Calculated properties

Task: estimate the DFT-HSE06 result for a (001)-oriented Ag1 As1 Pb1 S3 surface [P2_1/c, monoclinic] (3.6 Å film).
Answer: mean nearest-neighbour (NN) spacing 2.389 Å, film thickness measured between the outermost atomic centers 2.039 Å and shortest interatomic distance 2.268 Å

Task: estimate the DFT-PBEsol result for a (010)-oriented As4 Ba2 In2 Sr1 surface [C2/m, monoclinic] (4.3 Å film).
Answer: valence band maximum below the vacuum level 2.8 eV

Task: estimate the DFT-PBEsol result for a (110)-oriented C2 Nb1 Ti1 surface [P4/mmm, tetragonal] (6.6 Å film).
Answer: work function Φ 3.8 eV

Task: estimate the DFT-r2SCAN result for a (010)-oriented Ba1 Cu1 Sn1 surface [C2/m, monoclinic] (8.7 Å film).
Answer: surface energy σ 0.9 J/m²

Task: estimate the DFT-PBEsol result for Ga1 Ni1 Pt1 Sc1 [P6_3mc, hexagonal].
Answer: mean atomic volume 15 Å^3/atom

Task: estimate the DFT-PBEsol result for an Al_Ni center in Ni2 Si3 [P6_3/mmc, hexagonal] (1 in 12).
Answer: N(E) within ~0.4 eV of EF 0.278 states/eV per atom

Task: estimate the DFT-PBEsol result for C1 Si3 [Pmmn, orthorhombic].
Answer: mean atomic volume 15 Å^3/atom

Task: estimate the DFT-r2SCAN result for γ-magnesium orthosilicate.
Answer: formation energy -3.1 eV/atom
In the lab, Mg2SiO4 (Fd-3m) shows a formation enthalpy of -2127 kJ/mol (ringwoodite, 298 K).